[DFT (PBEsol)] Ag3PTe4 in Pmn21 (remark: without LO-TO splitting): top zone-centre optical mode = 323 cm⁻¹
[DFT (PBEsol)] AgZnBi in C2/m, neutral Ag-on-Bi antisite, 24-atom cell (remark: doubtful: a reported test of magnetic order or of stability may not show what is said of it): average outward movement of the atoms coordinating the defect site = -0.213 Å, maximum atomic displacement in the host lattice = 1.345 Å
[rVV10] Mo3VSe7Te in P3m1, Sb substituting for Se (site 7 of 7), 14.3% Sb: electronic DOS in a window of about ±0.4 eV centered on the Fermi energy = 0.420 states/eV per atom, spin polarisation in the vicinity of the Fermi level = -10.73 %, total spin moment ms of the cell = 0.721 μB, largest on-site spin moment = 0.889 μB
[r2SCAN+SOC] ScRh4Ga3 in R-3m, neutral Sc vacancy, 32-atom cell, from the pure elements (remark: doubtful: it includes the strain energy of another functional's geometry): formation energy = 2.79 eV
[DFT (r2SCAN)] Al4HfZr2C6 in R3m, neutral C vacancy (site 1 of 6), 52-atom cell: electronic DOS in a window of about ±0.4 eV centered on the Fermi energy = 0.080 states/eV per atom
[PET-OMat-S (machine-learned potential)] YB6 in #221, Al_B center, sublattice concentration 1/24: substitution energy E_sub = 2.92 eV
[OFR2] ordered Mg0.75Cd0.25B2 in #191: ΔHf = 0.00 eV atom⁻¹
[DFT (PBEsol)] Ir4Rh (110) surface in #87, 4.3-Å-thick slab: surface energy σ = 3.63 J/m2
[DFT (PBEsol)] K8Au4P2BiSb in #44: ΔHf = -0.44 eV atom⁻¹
[HISS] Li2SrAsH (100) surface in #63, 8.4-Å-thick slab: electron affinity = 1.98 eV
[hybrid DFT (HSE06)] LiLuSTe (11-20) surface in #156, 12.2-Å-thick slab: E_vac − E_VBM = 5.56 eV
[vdW-DF] Ti3AuN in #63, P_N center, sublattice concentration 1/6 (remark: doubtful: it includes the strain energy of another functional's geometry): substitution energy E_sub = 2.86 eV